DFT results

formula & space group & functional & result & measured \\
\hline
Ba2FeRuO6 & P-6m2 & r2SCAN+U & density 6.33 g/cm³; energy above competing phases 31 meV/atom & - \\
KInSn2S6 & P1 & r2SCAN+rVV10 & density 3.55 g/cm³; cohesive energy 3.63 eV/atom & KInSn2S6 (trigonal, R-3m): density = 3.498 g/cm³ (X-ray density) \\
NaCo2MnO6 & Cm & r2SCAN+U & density 4.14 g/cm³; energy above competing phases 31 meV/atom & - \\
Rb2AuTaSe4 & Fddd & GGA-PBE & density 5.29 g/cm³; energy above competing phases -83 meV/atom; cohesive energy 3.81 eV/atom & - \\
EuCO3 & P63mc & r2SCAN+rVV10 & density 5.61 g/cm³; energy above competing phases 31 meV/atom; cohesive energy 6.14 eV/atom & - \\
BaSrAuAs & F-43m & GGA-PBE & density 6.83 g/cm³; energy above competing phases 25 meV/atom; cohesive energy 3.34 eV/atom & - \\
Zr5Sn3S & P63/mcm & r²SCAN & density 7.38 g/cm³; energy above competing phases -69 meV/atom; cohesive energy 5.56 eV/atom; states at Fermi level 0.40 per eV per atom & - \\
HoAg2In & Fm-3m & r²SCAN & density 9.95 g/cm³; energy above competing phases -33 meV/atom; states at Fermi level 0.33 per eV per atom & - \\
CaLaScO4 & Cmc21 & GGA-PBE & density 4.75 g/cm³; energy above competing phases 80 meV/atom; cohesive energy 6.52 eV/atom & - \\
GdPd7Si & F-43m & GGA-PBE & density 10.08 g/cm³; energy above competing phases 121 meV/atom; cohesive energy 4.33 eV/atom; states at Fermi level 0.48 per eV per atom & - \\
Sr2VH2O2 & I4/mmm & r²SCAN & density 4.21 g/cm³; energy above competing phases 114 meV/atom; cohesive energy 4.40 eV/atom; states at Fermi level 0.26 per eV per atom & - \\
Mn3Fe2F12 & P622 & r2SCAN+U & density 2.71 g/cm³; energy above competing phases 106 meV/atom & - \\
TmAuSi & P6_3/mmc & GGA-PBE & density 10.81 g/cm³; energy above competing phases 13 meV/atom; states at Fermi level 0.38 per eV per atom & - \\
RbLu2F7 & Pmmn & r2SCAN+rVV10 & density 7.41 g/cm³; energy above competing phases 84 meV/atom; cohesive energy 5.74 eV/atom & - \\
YTh2H6 & I4/mmm & r2SCAN+rVV10 & density 7.98 g/cm³; energy above competing phases 3 meV/atom; cohesive energy 4.14 eV/atom; states at Fermi level 0.19 per eV per atom & - \\
KTaSiS5 & P-1 & r2SCAN+rVV10 & density 3.62 g/cm³; cohesive energy 4.81 eV/atom & - \\